Computed values

formula, symmetry, system, functional, remark, result
amorphous InGaZnO4 of low density (5.24 g/cm³), -, "O atom (bonded to 2 Ga and 1 Zn; 2.46 Å from the defect) at an O vacancy (charge +2; the missing O was bonded to 1 In and 2 Zn; nearest metals Zn at 2.2 Å, In at 2.4 Å, Zn at 3.0 Å, Ga at 3.1 Å and Ga at 3.2 Å)", HSE06 on r²SCAN geometries, such values missed their lab check; a learned potential made the glass, ¹⁷O C_Q 4.12 MHz
zinc blende ZnO with uncompensated vacancies on 4.17% of the O sites, -, "Zn48O46 supercell, zero stress", HSE06 on r²SCAN+rVV10 geometries, this method missed its lab check, theoretical E_gap (counting any defect levels) 2.24 eV
the reaction N2H4* → 2 NH2* on Ru(0001) precovered with 9.8 NH per nm², -, 1.02 nm² cell, harmonic transition-state theory on RPBE//rev-vdW-DF2, "the layer rearranges into a higher form than its reference, and a lower one may exist; the barrier may be too high, as the path starts above the reactants' lowest state; the reactant is unbound in this method, so this means little", "200 °C forward rate constant, log10(k/s⁻¹) 5.3; 300 °C forward rate constant, log10(k/s⁻¹) 6.5; 400 °C forward rate constant, log10(k/s⁻¹) 7.4"
a-Al2O3 (7.2 OH/nm²), -, "reaction [C2H5O]* + Mo(cht)(CO)3 → [C2H5O]Mo(cht)(CO)2* + CO (Mo(cht)(CO)3 = tricarbonyl(cycloheptatriene)molybdenum) at a full inhibitor layer of ethanol (bound by EtOH + OH* → C2H5O* + H2O; 5.4 per nm²), in-plane cell area 1.11 nm²", rev-vdW-DF2//r²SCAN+rVV10, not checked against measurements; one patch of a glass that a learned potential made; the separated products may be too high; the slab has a lower form, E(separated products) − E(separated reactants) 1.69 eV
dissociation of adsorbed CH3NCH2 into CH3NCH* and H* on Al-terminated Al3Ti(110), -, -, harmonic transition-state theory on rev-vdW-DF2, this method missed its lab check on barriers, "200 °C forward rate constant, log10(k/s⁻¹) 9.1; 300 °C forward rate constant, log10(k/s⁻¹) 9.9; 400 °C forward rate constant, log10(k/s⁻¹) 10.4; 300 °C reverse rate constant per site at unit coverages, log10(k/s⁻¹) 10.0; log10 of the reaction probability per incident gas molecule at 300 °C 0.0"
Cu on the Al site at the Σ5 (210)[001] symmetric tilt grain boundary of L1_2 Al3Sc, -, areal solute density 2.68 atoms/nm², r²SCAN, -, d_min(Cu-Al) 2.42 Å; solute-induced expansion normal to the boundary (relative to the clean boundary) -0.21 Å
bare anatase TiO2(101), -, "ordered monolayer of the thiol C2H6S (R-SH → RS* + H*, R = ethyl, H* on a surface anion), 5.17 molecules per nm², 2 per cell", BEEF-vdW on rev-vdW-DF2 geometries, "not checked against measurements; protons moved, so the layer isn't quite the equation's product", reaction energy per molecule relative to the uncoated surface and gas-phase molecules (negative = favorable) -0.49 eV
reactant complex of the gas-phase ligand exchange MoO2I2 + SiH3N(CH3)2 → MoO2(N(CH3)2)I + SiH3I, -, singlet state, PW6B95-D3(BJ)//ωB97X-D3(BJ), not checked against measurements, "H(298 K) − ΣH(free reactants, 298 K) -46.6 kJ mol⁻¹"
gas-phase reaction AlBr2I → AlBr2 + I, -, -, r²SCAN-D4//PBE0-D3(BJ), not checked against measurements, ΔHr(T = 298 K) 316.1 kJ mol⁻¹
(100) ScF3 at the fivefold site, -, "reaction Sc* + 3 F* + C2H6(g) → Sc vacancy + ScF2(C2H5)(g) + HF(g) at a top Sc atom (originally bonded to 5 F), 1.62 nm² slab cell", HSE06-D3(BJ)//r²SCAN+rVV10, r2SCAN+rVV10 missed its lab check on which materials etch; the vacancy's form may be peculiar to r2SCAN+rVV10, overall reaction energy per atom removed 8.33 eV
gaseous CS2, -, name: carbon disulfide, r²SCAN-D4//ωB97X-D3(BJ), not checked against measurements, adiabatic electron affinity 0.47 eV; vertical detachment energy (VDE) of the anion 1.28 eV
isolated system of one neutral germanium atom and one neutral molybdenum atom, -, "lowest-lying state found, unrestricted orbitals", scalar-relativistic Hartree-Fock, unlike r2SCAN's, twice the total spin projection (2S_z) at 0.3 Å 0.00; twice the total spin projection (2S_z) at 1.1 Å 2
"H2* on (CH3)3CN-precovered Mo(110), 1.7 (CH3)3CN nm⁻²", -, slab cell with a surface area of 1.75 nm², rev-vdW-DF2, this method missed its lab check on clean surfaces; it may split as it lands; the clean surface's cell may differ in width, "change in adsorbate binding energy from the clean surface (positive = weakened, negative = strengthened) 0.01 eV"
gaseous VOBr⁻, -, "quartet, anion of: bromooxovanadium", ωB97X-D3(BJ), -, harmonic vibrational frequency of mode 1 of 3 (ascending order) 106 cm-1; harmonic vibrational frequency of mode 2 of 3 (ascending order) 247 cm-1; harmonic vibrational frequency of mode 3 of 3 (ascending order) 949 cm-1
a-HfO2 (6.7 OH/nm²), -, "reaction Hf(NMe2)4 → HfC8H24N4(H)* (in which the surface's O-H bond parts, with what it took from the surface in brackets; Hf(NMe2)4 = tetrakis(dimethylamido)hafnium) at a full inhibitor layer of chlorotrimethylsilane (bound by SiMe3Cl + H* → SiC3H9* + HCl; 2.5 per nm²), less one molecule per cell,, 10 Pa gas pressure, 1.19 nm² cell", transition-state theory on r²SCAN+rVV10, "not checked against measurements; a product has no bond to the surface, and might desorb; one patch of a glass that a learned potential made; the product can fall back, so it assumes a further step that takes 1 s; with estimated vibrations", "log10(r_net / s⁻¹) per site at 150 °C, competing reactions neglected -10.5; log10(r_net / s⁻¹) per site at 250 °C, competing reactions neglected -12.5; log10(r_net / s⁻¹) per site at 350 °C, competing reactions neglected -13.8"
an isolated pair of neutral Sb and W atoms, -, "lowest electronic state found, head-on collision, by centre-of-mass energy", scalar-relativistic LDA, not checked against measurements, internuclear separation at closest approach for E = 300 eV 0.989 Å; internuclear separation at closest approach for E = 1000 eV 0.743 Å; internuclear separation at closest approach for E = 3000 eV 0.548 Å
reaction MoCl4* + Si* → MoCl3* + SiCl* on Si-terminated tetragonal MoSi2(112), -, -, harmonic transition-state theory on optB88-vdW//rev-vdW-DF2, the same calculation in rev-vdW-DF2 missed its lab check on barriers; the surface itself rearranges, "log10 of the forward rate coefficient in s⁻¹ per surface site at 200 °C, for unit coverages of the reactants 5.7; log10 of the forward rate coefficient in s⁻¹ per surface site at 300 °C, for unit coverages of the reactants 6.8; log10 of the forward rate coefficient in s⁻¹ per surface site at 400 °C, for unit coverages of the reactants 7.6; 300 °C reverse rate constant per site at unit coverages, log10(k/s⁻¹) -4.9"
t-phase ZrO2 (space group P42/nmc) with 3.12 cation% Sc and 3.12 cation% Ta, -, "relaxed lattice parameters and positions (zero stress), one Zr30ScTaO64 SQS, no configurational averaging", r²SCAN, not checked against measurements, theoretical E_gap (counting any defect levels) 4.44 eV
the reaction SiF3CH3* → CH3* + SiF3* on Ru/Si-terminated CsCl-type RuSi(110), -, -, rev-vdW-DF2, not checked against measurements, energy of reaction with all species adsorbed separately -0.08 eV
baddeleyite (zirconium dioxide), -, "iron substituting for zirconium (Fe_Zr), charge +1, spin 5/2, about C1 symmetry, nucleus: O with 1 Fe at 2.22 Å and 2 Zr at 2.25 to 2.28 Å, 2.22 Å from the atom with the most spin", r²SCAN on HSE06 geometries, in a test radical the isotropic part was over 25% off the all-electron value, "a_iso(¹⁷O) -29.5 MHz; oxygen-17 anisotropic hyperfine constant b, defined by A∥ = a + 2b -22.5 MHz"
rearranged bare β-Ga2O3(010) after hydrogen adsorption to a coverage of 2.9 nm⁻², -, "removal of one surface atom as H2O(g), 1.37 nm² slab cell", r²SCAN+rVV10, "not checked against measurements; a rebuilt layer, which a real surface needn't reach; an upper bound", "E_rem, lowest value among the sites found, any ligands sourced from the surface 2.69 eV"
bare tungsten(110), -, "reaction [C5H7O2]* + Mo(MeCp)(CO)2(NO) → [C5H7O2]Mo(MeCp)(CO)(NO)* + CO (Mo(MeCp)(CO)2(NO) = dicarbonyl(methylcyclopentadienyl)(nitrosyl)molybdenum) at a full inhibitor layer of acetylacetone (enol) (bound by Hacac → C5H7O2* + ½ H2; 2.7 per nm²), in-plane cell area 1.48 nm²", r²SCAN+rVV10, a spectator ligand has slipped on or left its metal; an unconfirmed saddle, Bader net atomic charge of the reacting O at the saddle point -1.21 e; Bader net atomic charge of the reacting Mo at the saddle point 1.59 e; Bader net atomic charge of the reacting C at the saddle point -0.09 e
α-cristobalite SiO2(101) with 4.9 single silanols per nm², -, "etch step (*O)2(*S)SiF + HF(g) + H2O(g) → (*O)(*S)SiF2 + *OH + H2O(g) (HF breaking the Si-O back bond, with H2O as the proton's relay; S in place of one of the site's O neighbours), 1.63 nm² cell", ωB97M-V//r²SCAN+rVV10 with a CCSD(T) cluster correction, not checked against measurements, "E_ads of both molecules together before reaction (negative if bound) -1.07 eV; energy of reaction between the separated reactants and the separated products 0.17 eV; ΔE from separated reactants to adsorbed products, prior to desorption -0.20 eV"
an extra In atom in hydrogenated amorphous silicon nitride (SiN:H) with 20% H, -, mean over cells' lowest sites, DD-PBE0 on r²SCAN geometries, not checked against measurements; the glass is a bond-switching model; the guest binds to a flaw of the glass in some cells, trap level Et − Ev (3+/+) 1.44 eV; trap level Et − Ev (+/0) 3.88 eV
an isolated pair of neutral Zn and Ta atoms, -, "lowest electronic state found, classical scattering by the repulsive part of the potential, by centre-of-mass energy", scalar-relativistic ωB97M-V, not checked against measurements, σm at 100 eV 4.36 Å²; σm at 300 eV 2.78 Å²; σm at 1000 eV 1.60 Å²; σm at 3000 eV 0.903 Å²
the gas-phase addition Nb((CH3)3CN)(N(CH3)2)3 + SiH4 → NbH(SiH3NC(CH3)3)(N(CH3)2)3, -, -, PW6B95-D3(BJ)//ωB97X-D3(BJ), not checked against measurements, ΔH‡(298 K) relative to separated reactants on the singlet surface 48.7 kJ mol⁻¹
zinc-blende gallium antimonide, "F-43m, no. 216", "chlorine interstitial (Cl_i), using elemental reference phases for the atomic chemical potentials", HSE, an unsure finite-size correction; a lower state may be missing; not converged with the cell's size; not checked against measurements, ΔEf(q = +1) with the Fermi energy at the VBM 0.81 eV
CHCHCO* dissociation to CCHCO* + H* at the (0001) surface of cobalt, -, -, optB88-vdW//rev-vdW-DF2, the same calculation in rev-vdW-DF2 missed its lab check, Ea from the adsorbed reactant 0.58 eV
hafnium disilicide, "Cmcm, no. 63", Hf excess of 0.2 at.%, RPBE + dilute-defect thermodynamics, the same calculation in r2SCAN missed its lab check on diffusion in compounds, "Ea,eff for V_Si-mediated diffusion along [001] at 300 °C (formation + migration) 0.32 eV; effective activation energy for diffusion along c via the Hf antisite-vacancy pair at 300 °C (formation + migration) 2.48 eV; Ea,eff for Si_i-mediated diffusion along [001] at 300 °C (formation + migration) 4.57 eV"
gas-phase dissociative ionization e⁻ + Ni(CO)3(NMe3) → Ni(CO)3⁺ + NMe3 + 2 e⁻, -, -, r²SCAN-D4//ωB97X-D3(BJ), not checked against measurements; the double hybrid and the other functionals disagree, thermochemical threshold at 0 K 9.59 eV
amorphous In-Ga-Zn-O (In:Ga:Zn = 4:2:3), -, "O atom (bonded to 1 In and 2 Ga; 3.39 Å from the defect) at an O vacancy holding one H (charge +1; as H on metal; the missing O was bonded to 2 In and 2 Ga; nearest metals Ga at 1.8 Å, Ga at 2.1 Å, In at 2.5 Å, In at 2.5 Å and Zn at 3.2 Å)", LAK on r²SCAN geometries, such values missed their lab check; a learned potential made the glass, ¹⁷O C_Q 5.23 MHz
tantalum nitride, "P-6m2, no. 187", "freestanding 0.72 nm (0001) film, 5 atomic planes, top and bottom surfaces terminated by tantalum", r²SCAN, "this method missed its lab check on elements' work functions; magnetic here, unlike the bulk, perhaps spuriously", Φ 5.18 eV